Simulation summary

According to r2SCAN+U, CdInVF6 in C2 has a site moments (V) of 1.55 μB.